Simulation summary

We ran GFN1-xTB (tight binding) on an isolated sheet of tungsten(IV) sulfide (in-plane strain: +0.5%, biaxial) and found that its strain energy E_s is 0.637 meV per atom and its average in-plane stress (tensile positive) is 0.682 N/m.
We ran r²SCAN on Mo4W5Ta (#123) (biaxially strained by +1.5% in the (001) plane) and found that its strain energy E_s is 11.19 meV per atom and its mean in-plane stress σ_∥ (positive = tensile) is 7.641 GPa.
We ran MACE-MPA-0+D3(BJ) (machine-learned potential) on Hg3GeO4 (#1) (biaxially strained by +1.5% in the (100) plane) and found that its strain energy E_s is 1.730 meV per atom and its mean in-plane stress σ_∥ (positive = tensile) is 1.038 GPa.
When WTaS2Te2 (#156) (biaxially strained by -2.4% in the (0001) plane) is calculated with r2SCAN+D3(BJ), the strain energy E_s is 12.40 meV per atom and the mean in-plane stress σ_∥ (positive = tensile) is -3.901 GPa.
We ran r2SCAN+D3(BJ) on Zr2Se3Te (#12) (+1.5% strain along [010], no Poisson relaxation) and found that its strain energy E_s is 1.817 meV per atom and its uniaxial stress σ (positive in tension) is 1.508 GPa.
When Mo3Ti4 (#12) (biaxially strained by +1.5% in the (100) plane) is calculated with EAM (force field), the strain energy E_s is 6.706 meV per atom and the mean in-plane stress σ_∥ (positive = tensile) is 4.165 GPa.
We ran r²SCAN on MoIr3 (P63/mmc) (-1.5% biaxial strain in the (0001) plane, other dimensions held) (remark: doubtful) and found that its strain energy E_s is 18.73 meV per atom.
When NiCo5 (#65) (uniaxial strain ε = -0.8% along [100]) is calculated with EAM (force field), the strain energy E_s is 0.339 meV per atom and the uniaxial stress σ (positive in tension) is -0.647 GPa.